Simulation summary

With DFT (r2SCAN), we obtain for substitutional aluminum on the hafnium site in monoclinic HfO₂ (P2₁/c) (charge -1, atom: Hf with 7 O at 2.05 to 2.25 Å, 3.7 Å from the defect) a Hf Bader charge q (ground state) of 2.64 e and a change in Hf Bader charge relative to the perfect crystal of -0.01 e.
Calculations on w-AlN ((0001) film, -1% epitaxial strain) with r2SCAN+rVV10 yield a mean in-plane Born effective charge of Al (plane normal to c) of 2.53 e, a mean BEC of Al along c of 2.67 e, a mean in-plane Born effective charge of N (plane normal to c) of -2.53 e and a mean BEC of N along c of -2.67 e.
With rev-vdW-DF2, we obtain for the band of the bend of OH bonded to Si (mixed with the Si-O stretch of OH bonded to Si; motion of the slab's own bonds; the 4th highest in wavenumber of 4 such; one mode per cell) at the reacting site before the step O-H* + SiMe2(NMe2)2 → O-SiMe(NMe2)2* + CH4 on amorphous SiO₂ surface with 4.1 OH groups per nm² (1.5 nm² surface cell) (remark: not checked against measurements; one small patch, and a learned potential made the glass; less sure, as it couples to atoms that were held) an IR band intensity per simulation cell (electric field along the surface normal) of 15 km/mol.
With DFT (r2SCAN), we obtain for an O atom (bonded to 2 In and 1 Ga; to 1 In and 2 Ga without the defect; 2.09 Å from the defect) at interstitial H (charge -1; as a hydroxyl; nearest metals Ga at 2.4 Å, In at 2.6 Å, In at 2.7 Å, Ga at 2.8 Å and Ga at 2.9 Å) in amorphous In-Ga oxide (In:Ga = 1:1) (remark: such values missed their lab check; a learned potential made the glass; the structure isn't a minimum in HSE06; metals trap two of the electrons, and in HSE06 such forms are almost never as stable as charge +1; includes a lasting rearrangement of the glass) an electric quadrupole coupling constant C_Q of the O-17 nucleus of 5.61 MHz and an EFG asymmetry parameter η of 0.30.